Simulation summary

c-Si, niobium interstitial defect, charge +1, spin 1, about C3v symmetry, nucleus: Nb with 10 Si at 2.44 to 2.81 Å, part of the defect and with the most spin by DD-PBE0 on HSE06 geometries (remark: transition-metal guests' couplings missed their lab check; sensitive to the k-mesh; the orbital term is left out, and may be large) -> A_dip(⁹³Nb) in the convention A∥ = A_iso + 2A_dip -15.7 MHz